Calculated properties

Calculations on the point defect Bi_Y in bixbyite Y2O3 (charge -2, on the Y site with 6 O at 2.25 to 2.33 Å) with r2SCAN yield a Bader charge of Y (one atom 4.0 Å from the defect's centre) of 2.20 e, a Bader charge of Y (one atom 4.1 Å from the defect's centre) of 2.20 e and a Bader charge of Y (one atom 4.6 Å from the defect's centre) of 2.19 e.